Simulation summary

With DFT (r2SCAN), we obtain for Zr15N16 in Im-3m a magnetization M of 0.00 Bohr magnetons per atom.

With DFT (r2SCAN), we obtain for PON in P-6 a magnetization M of 0.00 Bohr magnetons per atom.

Calculations on SnThBa2O6 in R-3 with DFT (r2SCAN) yield a magnetization M of 0.00 Bohr magnetons per atom.

With DFT (r2SCAN), we obtain for SrPtSe2 in C2/m a magnetization M of 0.00 Bohr magnetons per atom.

With HSE06+D3, we obtain for Cd2SbAs in Pca2_1 a magnetization M of 0.00 Bohr magnetons per atom.

Calculations on Ir2B in P6_3/mmc with DFT (r2SCAN) yield a magnetization M of 0.00 Bohr magnetons per atom.

With hybrid DFT (HSE06), we obtain for Sc2TlK3S6 in P-3m1 a magnetization M of 0.00 Bohr magnetons per atom.

Calculations on ZrSr3O5 in P1 with DFT (r2SCAN) yield a magnetization M of 0.00 Bohr magnetons per atom.

With DFT (r2SCAN), we obtain for MoCaSrO5 in P2_1/c a magnetization M of 0.00 Bohr magnetons per atom.

Calculations on Al3Si4Sb3 in C2 with r2SCAN+rVV10 yield a magnetization M of 0.00 Bohr magnetons per atom.

With PBE0, we obtain for alpha-Cu3As2O8 in P2_1/c a magnetization M of 0.00 Bohr magnetons per atom.

With DFT (r2SCAN), we obtain for Cu2WO6 in P42/mnm a magnetization M of 0.00 Bohr magnetons per atom.